Calculated properties

compound, case, theory, remark, ETS relative to the gas-phase reactant [eV]
the reaction Ru(C6H6)(chd)* → Ru(C6H6)* + chd* on Ru(0001) precovered with 7.5 CO per nm², "1.59 nm² cell, chd: 1,3-cyclohexadiene", r2SCAN+rVV10//rev-vdW-DF2, "the same calculation in rev-vdW-DF2 missed its lab check on clean surfaces' barriers; the barrier may be too high, as the path starts above the reactants' lowest state; the path may rise further; any barrier to entering the layer is left out; only an estimate, as no saddle converged", -0.07